{"compound": "H-covered Cu(100) at a coverage of 15.8 H atoms/nm², starting from the clean surface", "system": "surface area of 1.01 nm² per cell", "method": "RPBE//r2SCAN+rVV10", "remark": "a rebuilt layer, which a real surface needn't reach; r2SCAN+rVV10 missed its lab check on level shifts", "WF [eV]": 4.51, "work function change relative to the unmodified surface [eV]": 0.17}
{"compound": "layer of surface-bound NH2 on (010)-oriented NiSi with nickel–silicon termination (unit cell with b < a < c)", "system": "in-plane cell area 1.16 nm²", "method": "rev-vdW-DF2", "Φ at 6.9 adsorbates per nm² [eV]": 3.22, "mean Bader partial charge summed over each adsorbate, at 6.9 adsorbates per square nanometer [e]": -0.75, "Φ at 7.8 adsorbates per nm² [eV]": 3.04, "mean Bader partial charge summed over each adsorbate, at 7.8 adsorbates per square nanometer [e]": -0.74}